crystal & case & method & remark & result \\
\hline
a-SiO$_2$ (4.1 OH/nm²) & reaction O-H* + MoO2Cl2 → O-MoO2Cl* + HCl at a full inhibitor layer of 1,3-diisopropylimidazol-2-ylidene (bound by IiPr + H* → C9H17N2*; 0.7 per nm²), surface cell area 1.45 nm² & HSE06-D3(BJ)//r2SCAN+rVV10 & not checked against measurements; one patch of a glass that a learned potential made; the slab has a lower form & reaction energy (from the separated reactants to the separated products) -0.90 eV \\
amorphous InGaZnO$_4$ with a low mass density of 5.24 g cm⁻³ & hydroxyl's O at an O vacancy holding two H (charge +2) & LAK ΔSCF on r2SCAN geometries & a learned potential made the glass; without the cell's charged background, about 0.2 eV higher per unit of positive charge; some sites include a lasting rearrangement of the glass & core-level O 1s binding-energy shift (relative to its element's mean in the defect-free film, mean over 8 sites) 1.67 eV; core-level O 1s binding-energy shift (relative to its element's mean in the defect-free film, lowest of 8 sites) 1.01 eV; core-level O 1s binding-energy shift (relative to its element's mean in the defect-free film, highest of 8 sites) 2.45 eV \\